Simulation summary

Crystal; Symmetry; Case; Functional; Remark; Result
TiRuIrGa; F-43m; conduction electrons; HSE06 + SOC; -; "Seebeck coefficient at 600 K (doping 1e+18 per cm³) -145 μV/K; Seebeck coefficient at 600 K (doping 1e+19 per cm³) -531 μV/K; Seebeck coefficient at 600 K (doping 1e+20 per cm³) -355 μV/K; Seebeck coefficient at 600 K (doping 1e+21 per cm³) -162 μV/K"
Rb2Hg2PdBr8; C2/m; conduction electrons; r2SCAN + SOC; -; "Seebeck coefficient at 600 K (doping 1e+18 per cm³) -706 μV/K; Seebeck coefficient at 600 K (doping 1e+19 per cm³) -507 μV/K; Seebeck coefficient at 600 K (doping 1e+20 per cm³) -308 μV/K; Seebeck coefficient at 600 K (doping 1e+21 per cm³) -99 μV/K"
CsCdBr3; P63/mmc; holes; HSE06 + SOC; -; "Seebeck coefficient at 600 K (doping 1e+18 per cm³) 690 μV/K; Seebeck coefficient at 600 K (doping 1e+19 per cm³) 493 μV/K; Seebeck coefficient at 600 K (doping 1e+20 per cm³) 302 μV/K; Seebeck coefficient at 600 K (doping 1e+21 per cm³) 128 μV/K"
SrZrF6; Cmme; p-type conduction; r2SCAN + SOC; -; "Seebeck coefficient at 600 K (doping 1e+18 per cm³) 800 μV/K; Seebeck coefficient at 600 K (doping 1e+19 per cm³) 602 μV/K; Seebeck coefficient at 600 K (doping 1e+20 per cm³) 404 μV/K; Seebeck coefficient at 600 K (doping 1e+21 per cm³) 213 μV/K"
MgTi2O5; Cmc21; electrons; HSE06 + SOC; -; "Seebeck coefficient at 600 K (doping 1e+18 per cm³) -743 μV/K; Seebeck coefficient at 600 K (doping 1e+19 per cm³) -545 μV/K; Seebeck coefficient at 600 K (doping 1e+20 per cm³) -347 μV/K; Seebeck coefficient at 600 K (doping 1e+21 per cm³) -156 μV/K"
orthorhombic CaTa2O6; -; p-type conduction; r2SCAN + SOC; The holes are so heavy that they may hop rather than move in bands, which the calculation assumes; "Seebeck coefficient at 600 K (doping 1e+18 per cm³) 854 μV/K; Seebeck coefficient at 600 K (doping 1e+19 per cm³) 656 μV/K; Seebeck coefficient at 600 K (doping 1e+20 per cm³) 458 μV/K; Seebeck coefficient at 600 K (doping 1e+21 per cm³) 264 μV/K"
D023 Pd3Tl; -; conduction electrons; r2SCAN + SOC; The undoped crystal's own electrons and holes change the coefficient by 10 μV/K or more up to 10²¹ per cm³ at 300 K, up to 10²¹ at 600 K and up to 10²¹ at 900 K, and the second set's often at heavier doping and lower temperature too. Those values, of which some even have their sign reversed, hang on the overlap, and on giving electrons and holes the same relaxation time; "Seebeck coefficient at 600 K (doping 1e+18 per cm³) 3 μV/K; Seebeck coefficient at 600 K (doping 1e+19 per cm³) 3 μV/K; Seebeck coefficient at 600 K (doping 1e+20 per cm³) 2 μV/K; Seebeck coefficient at 600 K (doping 1e+21 per cm³) -9 μV/K"
cubic RuTe2; -; p-type conduction; r2SCAN + SOC; The undoped crystal's own electrons and holes change the coefficient by 10 μV/K or more up to 10¹⁸ per cm³ at 300 K, up to 10²⁰ at 600 K and up to 10²¹ at 900 K, and the second set's often at heavier doping and lower temperature too. Those values, of which some even have their sign reversed, hang on the gap, and on giving electrons and holes the same relaxation time. r2SCAN usually makes a gap too narrow. HSE06 gives these bands a gap of 0.72 eV; "Seebeck coefficient at 600 K (doping 1e+18 per cm³) -153 μV/K; Seebeck coefficient at 600 K (doping 1e+19 per cm³) -99 μV/K; Seebeck coefficient at 600 K (doping 1e+20 per cm³) 348 μV/K; Seebeck coefficient at 600 K (doping 1e+21 per cm³) 251 μV/K"
Al(TeO3)F; P21/c; p-type conduction; HSE06 + SOC; -; "Seebeck coefficient at 600 K (doping 1e+18 per cm³) 722 μV/K; Seebeck coefficient at 600 K (doping 1e+19 per cm³) 523 μV/K; Seebeck coefficient at 600 K (doping 1e+20 per cm³) 327 μV/K; Seebeck coefficient at 600 K (doping 1e+21 per cm³) 147 μV/K"
Li2In2GeS6; Cc; p-type conduction; HSE06 + SOC; -; "Seebeck coefficient at 600 K (doping 1e+18 per cm³) 683 μV/K; Seebeck coefficient at 600 K (doping 1e+19 per cm³) 486 μV/K; Seebeck coefficient at 600 K (doping 1e+20 per cm³) 295 μV/K; Seebeck coefficient at 600 K (doping 1e+21 per cm³) 135 μV/K"
TlBF4; Pnma; conduction electrons; r2SCAN + SOC; -; "Seebeck coefficient at 600 K (doping 1e+18 per cm³) -648 μV/K; Seebeck coefficient at 600 K (doping 1e+19 per cm³) -450 μV/K; Seebeck coefficient at 600 K (doping 1e+20 per cm³) -257 μV/K; Seebeck coefficient at 600 K (doping 1e+21 per cm³) -97 μV/K"
vacancy-ordered double perovskite Cs2TeI6; -; p-type conduction; HSE06 + SOC; -; "Seebeck coefficient at 600 K (doping 1e+18 per cm³) 718 μV/K; Seebeck coefficient at 600 K (doping 1e+19 per cm³) 520 μV/K; Seebeck coefficient at 600 K (doping 1e+20 per cm³) 321 μV/K; Seebeck coefficient at 600 K (doping 1e+21 per cm³) 123 μV/K"
La3BiO3; C2/m; p-type conduction; HSE06 + SOC; -; "Seebeck coefficient at 600 K (doping 1e+18 per cm³) 594 μV/K; Seebeck coefficient at 600 K (doping 1e+19 per cm³) 397 μV/K; Seebeck coefficient at 600 K (doping 1e+20 per cm³) 214 μV/K; Seebeck coefficient at 600 K (doping 1e+21 per cm³) 59 μV/K"
Li2Pd; P6/mmm; p-type conduction; HSE06 + SOC; -; "Seebeck coefficient at 600 K (doping 1e+18 per cm³) -6 μV/K; Seebeck coefficient at 600 K (doping 1e+19 per cm³) -6 μV/K; Seebeck coefficient at 600 K (doping 1e+20 per cm³) -6 μV/K; Seebeck coefficient at 600 K (doping 1e+21 per cm³) -6 μV/K"
CaSnSeS; Pmm2; holes; r2SCAN + SOC; The undoped crystal's own electrons and holes change the coefficient by 10 μV/K or more up to 10¹⁸ per cm³ at 300 K, up to 10¹⁹ at 600 K and up to 10¹⁹ at 900 K, and the second set's often at heavier doping and lower temperature too. Those values hang on the gap, and on giving electrons and holes the same relaxation time. r2SCAN usually makes a gap too narrow. HSE06 gives these bands a gap of 0.13 eV; "Seebeck coefficient at 600 K (doping 1e+18 per cm³) 65 μV/K; Seebeck coefficient at 600 K (doping 1e+19 per cm³) 143 μV/K; Seebeck coefficient at 600 K (doping 1e+20 per cm³) 81 μV/K"
Th3P4; I-43d; conduction electrons; HSE06 + SOC; -; "Seebeck coefficient at 600 K (doping 1e+18 per cm³) -411 μV/K; Seebeck coefficient at 600 K (doping 1e+19 per cm³) -291 μV/K; Seebeck coefficient at 600 K (doping 1e+20 per cm³) -122 μV/K; Seebeck coefficient at 600 K (doping 1e+21 per cm³) -49 μV/K"
AgInO(SeO4); C2/c; electrons; HSE06 + SOC; -; "Seebeck coefficient at 600 K (doping 1e+18 per cm³) -448 μV/K; Seebeck coefficient at 600 K (doping 1e+19 per cm³) -254 μV/K; Seebeck coefficient at 600 K (doping 1e+20 per cm³) -94 μV/K"
Zr2Pt2AlSb; I-42d; holes; r2SCAN + SOC; The undoped crystal's own electrons and holes change the coefficient by 10 μV/K or more up to 10¹⁸ per cm³ at 900 K, and the second set's often at heavier doping and lower temperature too. Those values hang on the gap, and on giving electrons and holes the same relaxation time. HSE06 gives these bands a gap of 1.33 eV; "Seebeck coefficient at 600 K (doping 1e+18 per cm³) 705 μV/K; Seebeck coefficient at 600 K (doping 1e+19 per cm³) 507 μV/K; Seebeck coefficient at 600 K (doping 1e+20 per cm³) 310 μV/K; Seebeck coefficient at 600 K (doping 1e+21 per cm³) 128 μV/K"
Ag5BiSe4; Immm; p-type conduction; r2SCAN + SOC; The undoped crystal's own electrons and holes change the coefficient by 10 μV/K or more up to 10¹⁹ per cm³ at 300 K, up to 10²⁰ at 600 K and up to 10²⁰ at 900 K, and the second set's often at heavier doping and lower temperature too. Those values, of which some even have their sign reversed, hang on the gap, and on giving electrons and holes the same relaxation time. r2SCAN usually makes a gap too narrow. HSE06 gives these bands a gap of 0.43 eV; "Seebeck coefficient at 600 K (doping 1e+18 per cm³) -3 μV/K; Seebeck coefficient at 600 K (doping 1e+19 per cm³) 23 μV/K; Seebeck coefficient at 600 K (doping 1e+20 per cm³) 160 μV/K; Seebeck coefficient at 600 K (doping 1e+21 per cm³) 60 μV/K"
Sc2O2(SeO3); P21/c; p-type conduction; r2SCAN + SOC; The holes are so heavy that they may hop rather than move in bands, which the calculation assumes; "Seebeck coefficient at 600 K (doping 1e+18 per cm³) 788 μV/K; Seebeck coefficient at 600 K (doping 1e+19 per cm³) 590 μV/K; Seebeck coefficient at 600 K (doping 1e+20 per cm³) 392 μV/K; Seebeck coefficient at 600 K (doping 1e+21 per cm³) 202 μV/K"
NaLa(SO4)2; P-1; holes; HSE06 + SOC; The holes are so heavy that they may hop rather than move in bands, which the calculation assumes; "Seebeck coefficient at 600 K (doping 1e+18 per cm³) 769 μV/K; Seebeck coefficient at 600 K (doping 1e+19 per cm³) 571 μV/K; Seebeck coefficient at 600 K (doping 1e+20 per cm³) 372 μV/K; Seebeck coefficient at 600 K (doping 1e+21 per cm³) 172 μV/K"
SiS; Cmc21; conduction electrons; r2SCAN + SOC; The undoped crystal's own electrons and holes change the coefficient by 10 μV/K or more up to 10¹⁹ per cm³ at 600 K and up to 10¹⁹ at 900 K, and the second set's often at heavier doping and lower temperature too. Those values hang on the gap, and on giving electrons and holes the same relaxation time. r2SCAN usually makes a gap too narrow. HSE06 gives these bands a gap of 0.83 eV; "Seebeck coefficient at 600 K (doping 1e+18 per cm³) -198 μV/K; Seebeck coefficient at 600 K (doping 1e+19 per cm³) -313 μV/K; Seebeck coefficient at 600 K (doping 1e+20 per cm³) -150 μV/K"
Ca2BiF; P21/c; electrons; r2SCAN + SOC; The undoped crystal's own electrons and holes change the coefficient by 10 μV/K or more up to 10¹⁸ per cm³ at 900 K, and the second set's often at heavier doping and lower temperature too. Those values hang on the gap, and on giving electrons and holes the same relaxation time. r2SCAN usually makes a gap too narrow; "Seebeck coefficient at 600 K (doping 1e+18 per cm³) -593 μV/K; Seebeck coefficient at 600 K (doping 1e+19 per cm³) -397 μV/K; Seebeck coefficient at 600 K (doping 1e+20 per cm³) -217 μV/K; Seebeck coefficient at 600 K (doping 1e+21 per cm³) -105 μV/K"
BeAl2SiN4; I-42m; holes; HSE06 + SOC; -; "Seebeck coefficient at 600 K (doping 1e+18 per cm³) 814 μV/K; Seebeck coefficient at 600 K (doping 1e+19 per cm³) 616 μV/K; Seebeck coefficient at 600 K (doping 1e+20 per cm³) 418 μV/K; Seebeck coefficient at 600 K (doping 1e+21 per cm³) 224 μV/K"